crystal  case  theory  remark  mean change on doping in the bond vectors of cation layer 1, counted from the face with the higher vacuum level before doping [Å]  mean change on doping in the bond vectors of cation layer 2, counted from the face with the higher vacuum level before doping [Å]  mean change on doping in the bond vectors of cation layer 3, counted from the face with the higher vacuum level before doping [Å]  mean change on doping in the bond vectors of cation layer 4, counted from the face with the higher vacuum level before doping [Å]  mean change on doping in the bond vectors of cation layer 5, counted from the face with the higher vacuum level before doping [Å]  mean change on doping in the bond vectors of cation layer 6, counted from the face with the higher vacuum level before doping [Å]
m-Hf₀.₅Zr₀.₅O₂ (001) slab in vacuum (P21/c, 6 cation layers)  Hf/Zr alternating planes, 2×1 cell, bare surfaces, 2 Dy_Hf and 1 V_O per 53 Å² cell, dopants in the subsurface cation layer of the face whose vacuum level was lower before doping  r2SCAN+rVV10  not checked against measurements  0.04  0.05  0.09  0.20  0.60  0.78